First-principles data

| compound | symmetry | case | theory | remark | result |
|---|---|---|---|---|---|
| ClI$_{3}$Ti | P6$_{3}$mc, #186 | at a pressure of 1.5 GPa | DFT (LDA) | - | volume 33.0 Å³ per atom |
| FeTaTe$_{3}$ | P2$_{1}$/m, #11 | - | DFT (r2SCAN) | doubtful: it includes the strain energy of another functional's geometry | enthalpy of formation -0.30 eV atom⁻¹ |
| HgSn4S5 | R-3m | - | MACE-MPA-0 (machine-learned potential) | - | c$_{11}$ 44.44 GPa; c$_{12}$ 84.64 GPa; c$_{13}$ 51.82 GPa; c$_{33}$ 74.52 GPa; c$_{44}$ -65.76 GPa |
| AgIn$_{2}$La | R3m, #160 | - | DFT (PBEsol) | - | Voigt–Reuss–Hill shear modulus 14.05 GPa; E$_{Hill}$ 39.27 GPa; VRH Poisson's ratio 0.398; longitudinal sound velocity v$_{l}$ (polycrystalline) 3.179 km/s; transverse sound velocity v$_{t}$ of the polycrystalline aggregate 1.310 km/s; θ$_{D}$ from elastic constants 152.7 K |
| BaCaOSe | P6$_{3}$mc, #186 | - | hybrid DFT (HSE06) | - | m$_{e}$* 0.33 m_0 |
| S$_{4}$Se$_{2}$Sn$_{3}$ | C2/m, #12 | under uniaxial strain of -4.5% in the [010] direction, other dimensions fixed | HSE06+D3(BJ) | - | computed bandgap energy 1.10 eV |
| AsGa$_{3}$P$_{2}$ | P3m1, #156 | -2.25% (0001) biaxial strain | MS2 | - | computed bandgap energy 1.40 eV |
| CdLi$_{2}$S$_{4}$Sn | I-42m, #121 | +3% (001) biaxial strain | DFT (r2SCAN) | - | ε$_{⊥}$ (normal to the (001) plane) -4.328 % |